- tetragonal MgAg₂GeO₄ (space group I4̄, no. 82): r2SCAN+rVV10 (remark: with a line 92% as strong at 746 cm⁻¹) strongest infrared line 485 cm⁻¹
- orthorhombic Tl₂Mg₄La (space group Pnnm, no. 58), spin-restricted: DFT (r2SCAN) formation energy -0.26 eV/atom
- tetragonal V₃O₇ (trivanadium heptoxide) (space group I4/mmm, no. 139): DFT (r2SCAN) width of the clear window above the lowest plasmon 0.03 eV, width of the hyperbolic range of photon energy 0.64 eV, chroma C* 9, lightness L* 52, redness a* -4, yellowness b* -8
- trigonal AlCaSiH (space group P3m1, no. 156): r2SCAN+rVV10 with independent particles and HSE06's gap, where absorption reaches 1 per μm (remark: by direct transitions alone, 0.83 eV above the indirect gap) photon energy at which absorption reaches 1 per μm 1.69 eV